{"formula": "Ca6Se3O2", "sg": "C2/m", "xc": "DFT-LDA", "remark": "doubtful: it includes the strain energy of another functional's geometry", "formation energy from the elements [eV/atom]": -2.1}
{"formula": "Y3PtZn3Si2", "sg": "P-62m", "xc": "DFT (PBEsol)", "formation energy from the elements [eV/atom]": -0.8}
{"formula": "SrCuP", "sg": "P-6m2", "xc": "DFT (PBEsol)", "formation energy from the elements [eV/atom]": -0.8}
{"formula": "ordered Ta0.5Nb0.5AsP", "sg": "Cm", "xc": "DFT (r2SCAN)", "formation energy from the elements [eV/atom]": -0.6}